r2SCAN predicts that triclinic Gd4PdO7 [#2] has a volume of 13.9 Å³/atom.
r²SCAN+rVV10 predicts that monoclinic CrGa31Sb24As8 [#8] has a formation energy of -0.23 eV/atom.
HSE06 predicts that Li3Bi5(PO4)6 [R3] has a net magnetic moment of 0.00 μB/atom.
r2SCAN predicts that Hf7Pd16CuSn8 [Fm-3m] has a volume of 17.4 Å³/atom.
r2SCAN predicts that the (10-11) facet of trigonal Na8Tl7Ni8SbF48 [#143] has a surface energy of 0.42 J/m2.
HSE06 predicts that orthorhombic MoIn15As16 [#42] has a theoretical band gap of 0.00 eV.
r²SCANh predicts that rhombohedral Cu24Ta8OSe31 [#160] has a theoretical band gap with spin-orbit coupling of 2.33 eV, a density of 6.17 g/cm³ and an energy above competing phases of 24 meV/atom.
HSE06 predicts that tetragonal Ti2SnO6 [#136] has a volume of 10.9 Å³/atom.